## adsorbate-free Mo(110), surface Mo atom (bonded to H and 10 Mo; level with the adsorbate-free surface's top heavy atom; one of 4 alike) beside reacted C2H4 (split into C2H2 (on Mo) and 2 × H (on Mo)), surface coverage 0.89 nm⁻²
PBEsol ΔSCF on r2SCAN+rVV10 geometries results
remark: other products may be lower
binding energy Eb of the molybdenum 3d5/2 level with respect to the Fermi energy after calibration to one experimental line: 227.70 eV
Mo 3d5/2 relative binding energy (substrate line set to zero): -0.20 eV